According to DFT (r2SCAN), tetragonal CuPdZr2 (P4/mmm, no. 123) has a Bader partial charge averaged over Zr sites of 1.39 e, a Bader partial charge averaged over Pd sites of -1.68 e and a Bader partial charge averaged over Cu sites of -1.11 e.
At the DFT (r2SCAN) level, monoclinic Ge2Ho2Rh (C2/m, no. 12) shows a resistivity–mean free path product along the worst axis of 35.2 ×10⁻¹⁶ Ω m².
At the r2SCAN+rVV10 level, monoclinic CH8BeF4LiNO (P21/c, no. 14) shows a C11 of 32.4 GPa, a C12 of 10.7 GPa, a C13 of 18.6 GPa, a C22 of 35.1 GPa, a C23 of 14.6 GPa and a C33 of 44.7 GPa.
According to r2SCAN+rVV10, cubic IK (Fm-3m, no. 225) has a ΔE(VB1–VB2) of 0.00 eV.
At the DFT (r2SCAN) level, cubic HfPdRhZr (F-43m, no. 216) shows an absorption cross section per particle volume (C_abs/V) for a small sphere immersed in water, 400 to 700 nm of 26 μm²/μm³ and an absorption cross section per particle volume (C_abs/V) for a small sphere immersed in water, 700 to 1350 nm of 4.3 μm²/μm³.
At the DFT (r2SCAN) level, CaY4Pt5 (P4/mmm) shows an absorptive part of the interband relative permittivity at 0.5 eV of 25, an absorptive part of the interband relative permittivity at 0.75 eV of 7.5, an absorptive part of the interband relative permittivity at 1 eV of 4.4, an absorptive part of the interband relative permittivity at 1.25 eV of 7.1, an absorptive part of the interband relative permittivity at 1.5 eV of 14 and an absorptive part of the interband relative permittivity at 2 eV of 11.
At the DFT (r2SCAN) level, tetragonal AcIn2Mg6 (P4/mmm, no. 123) shows a principal component of the electric field gradient at the actinium site of 10.3 ×10²¹ V/m², a η_Q(Ac) of 0.00, a principal component of the electric field gradient at the indium site of 7.71 ×10²¹ V/m², a η_Q(In) of 0.00, an absolute value of eQV_zz/h at the indium nucleus of 144 MHz and a frequency of the uppermost In NQR line of 24.0 MHz.
According to DFT (r2SCAN), cubic InNiRhSc (F-43m, no. 216) has a ΔH_f of -0.6 eV atom⁻¹.
According to DFT (r2SCAN), monoclinic In5La4Pt2 (P2/m, no. 10) has a mean Bader atomic volume of lanthanum of 23.5 Å³, a mean Bader atomic volume of platinum of 26.6 Å³ and a mean Bader atomic volume of indium of 31.3 Å³.
At the hybrid DFT (HSE06) level, trigonal AgO8Se2Tl3 (P-3m1, no. 164) shows a theoretical direct gap E_g^dir of 4.25 eV, a theoretical SOC-corrected band gap of 4.06 eV and a theoretical min. direct gap (incl. SOC) of 4.14 eV.
According to DFT (r2SCAN), RhPt8 (I4/mmm) has a net magnetization of 0.5 μ_B/atom.
According to DFT (r2SCAN), Pt2Al (Pnma) has a bulk modulus of 225 GPa.